First-principles data

CaPdTe (P63mc); r²SCAN; electrons per atom (filled shells, Pd 4d) 9.6; band centre from the Fermi level (filled shells, Pd 4d) -3.48 eV; electrons per atom (filled shells, Te 5s) 1.8; band centre from the Fermi level (filled shells, Te 5s) -12.95 eV; electrons per atom (filled shells, Te 5p) 4.9; band centre from the Fermi level (filled shells, Te 5p) -4.50 eV
V6CoIr5 (C2/m); r²SCAN; electrons per atom (filled shells, V 3d) 3.9; band centre from the Fermi level (filled shells, V 3d) -2.42 eV; electrons per atom (filled shells, Co 3d) 7.8; band centre from the Fermi level (filled shells, Co 3d) -2.33 eV; electrons per atom (filled shells, Ir 5d) 7.9; band centre from the Fermi level (filled shells, Ir 5d) -3.88 eV
Li4CdSn2S7 (Cc); r²SCAN; formation energy -1.03 eV per atom
Fe₂YP₂ (I4/mmm, tetragonal); r²SCAN; states at the Fermi level per eV per atom of its element (Y 4d) 0.31; states at the Fermi level per eV per atom of its element (Fe 3d) 0.54; states at the Fermi level per eV per atom of its element (P 3p) 0.091
Nb3Co4Ga2 (P-3m1); r²SCAN; interband ε2 (3 eV) 28; interband ε2 (5 eV) 11
Ir₉Ru₂Ni (P4/mmm, tetragonal), 193Ir Mössbauer spectrum; r²SCAN; mean isomer shift against Ir metal 0.40 mm/s
ThTl4Po4 (C2/m); r2SCAN+rVV10; electrons per atom (filled shells, Th 6d) 2.3; band centre from the valence band top (filled shells, Th 6d) -2.31 eV; electrons per atom (filled shells, Th 5f) 0.6; band centre from the valence band top (filled shells, Th 5f) -0.91 eV; electrons per atom (filled shells, Tl 6s) 1.8; band centre from the valence band top (filled shells, Tl 6s) -5.18 eV
Ga₂Ba₄O₇ (P2₁/c, monoclinic); r2SCAN shifted to the HSE06 gap; refractive index at 589 nm (at 35° from c) 1.90; refractive index at 589 nm (at 26° from a) 1.90; refractive index at 589 nm (along b) 1.91
Au₃Ni₂Hf₃ (P6̄2m, hexagonal); r²SCAN; interband ε2 (0.5 eV) 58; interband ε2 (0.75 eV) 45; interband ε2 (1 eV) 36; interband ε2 (1.25 eV) 38; interband ε2 (1.5 eV) 24; interband ε2 (2 eV) 13
CuYBaS₃ (Cmcm, orthorhombic); r²SCAN; band centre from the valence band top (filled shells, S 3p) -2.82 eV
BiAgPd₂ (P4/mmm, tetragonal); r²SCAN; nearest neighbours (Pd–Ag) 2.86 Å; nearest neighbours (Pd–Bi) 2.92 Å
PtRhMn₂ (P4/mmm, tetragonal); r²SCAN; states at the Fermi level per eV per atom of its element (Mn 3d) 0.49; states at the Fermi level per eV per atom of its element (Rh 4d) 1.45; states at the Fermi level per eV per atom of its element (Pt 5d) 0.66
RuNb₅Ta₂ (Pbam, orthorhombic); r²SCAN; interband ε2 (3 eV) 19; interband ε2 (5 eV) 18
LaNi2In2 (C2/m); r²SCAN; elastic constant (C46) -1.3 GPa
BaCr₂P₄O₁₄ (P1̄, triclinic); r2SCAN+U; electron mass (at 2° from b) 1.4 m_e; electron mass (at 14° from the normal to the bc plane) 12 m_e
Ir₂HfScLa (I4̄m2, tetragonal); r²SCAN; plasma frequency 2.65 eV; rms Fermi velocity 2.90 ×10⁵ m/s; resistivity times mean free path 21.9 ×10⁻¹⁶ Ω m²; lowest plasma frequency 2.31 eV; highest plasma frequency 2.81 eV; resistivity times mean free path along best axis 19.5 ×10⁻¹⁶ Ω m²
hexagonal rubidium magnesium trifluoride (P6₃/mmc, hexagonal); r²SCAN; energy above hull 0.0 meV/atom; cohesive energy 4.56 eV/atom; density 3.98 g/cm³
Mn₁₂Yb₂P₇ (P6̄, hexagonal); r²SCAN; largest spin moment within a sphere 3.73 μB
K₂Hg₂SO₃Cl₄ (P2₁/m, monoclinic); r²SCAN; mean electron effective mass 1.10 electron masses
CrPtGeO₆ (P4₂nm, tetragonal); r²SCAN; site moments (Pt) -0.04 μB; site moments (Cr) 1.85 μB
Zr₂SrN₃ (Immm, orthorhombic); r²SCAN; unscreened plasma energy of free electrons 3.06 eV; least unscreened plasma energy over polarisations 2.54 eV; lowest plasmon 12.86 eV; sunlight absorbed by an opaque piece 70 %; daylight through a 10 nm film 69 %; width of hyperbolic range 0.00 eV
BaY2Zn6 (P6/mmm); r²SCAN; colour CIELAB (L*) 77; colour CIELAB (a*) 6; colour CIELAB (b*) 10; colour CIELAB (C*) 11
MgRhAu (Cm); HSE; calculated band gap 0.00 eV
CdAg₂Cs₃Br₉ (P3̄m1, trigonal); r2SCAN+rVV10; absorption of a small sphere in water (400 to 700 nm) 5.2 μm²/μm³; absorption of a small sphere in water (700 to 1350 nm) 26 μm²/μm³
La10Ge3P3 (P-62m); r²SCAN; mean Bader basin volume (La) 26.2 Å³; mean Bader basin volume (Ge) 33.7 Å³; mean Bader basin volume (P) 30.6 Å³
C₁₀H₁₈CoN₂O₈ (P2₁/c, monoclinic); r2SCAN+rVV10; volume 9.0 Å³ per atom
Ca4FeGa3O10 (P21/c); r2SCAN+U; nearest neighbours (Ga–O) 1.82 Å; nearest neighbours (Fe–O) 1.97 Å; nearest neighbours (Ca–O) 2.30 Å
GaBiCl₄ (C2/c, monoclinic); r2SCAN+rVV10 shifted to the HSE06 gap; refractive index at long wavelengths 2.07; electronic permittivity 4.27; refractive index at 589 nm 2.16; birefringence at long wavelengths 0.120; birefringence at 589 nm 0.151; Abbe number 14
Eu₃LiSiO₄Cl₃ (Pmna, orthorhombic); r²SCAN; bulk modulus 49 GPa
Mn₂Cs₃O₄ (P2₁/c, monoclinic); r2SCAN+U; mean Bader charge (Cs) 0.81 e; mean Bader charge (Mn) 1.48 e; mean Bader charge (O) -1.35 e
Zn₁₁Yb (I4₁/amd, tetragonal); r²SCAN; mean Bader charge (Yb) 1.41 e; mean Bader charge (Zn) -0.13 e
ordered Hf₃In₀.₇₅Al₀.₂₅ (P4/mmm, tetragonal); r²SCAN; states at the Fermi level per eV per atom of its element (Hf 5d) 0.80; states at the Fermi level per eV per atom of its element (In 5s) 0.019; states at the Fermi level per eV per atom of its element (In 5p) 0.23; states at the Fermi level per eV per atom of its element (Al 3p) 0.24